Calculated properties

Crystal & System & Method & Remark & Result \\
\hline
a-HfO$_{2}$ with OH coverage of 6.7 nm⁻² & C atom (in a molecule with no bond to the surface; bonded to O and Mo; one of 6 alike) of intact adsorbed Mo(CO)6, 0.84 nm⁻² coverage & r2SCAN on r2SCAN+rVV10 geometries & one small patch, and a learned potential made the glass; less sure, as electrons probably drifted into a level that the hole pulls down & Bader charge of C (with the core hole, counting its charge) 0.41 e; adsorbate's gain of Bader electrons with the core hole (which overstates the charge transfer) 0.06 \\
the gas-phase protolysis RuF5 + HI → RuF4I + HF & - & ωB97M-V//ωB97X-D3(BJ) & - & Eckart tunneling factor at the highest transition state (100 °C) 1; Eckart tunneling factor at the highest transition state (200 °C) 1; Eckart tunneling factor at the highest transition state (300 °C) 1; Eckart tunneling factor at the highest transition state (400 °C) 1 \\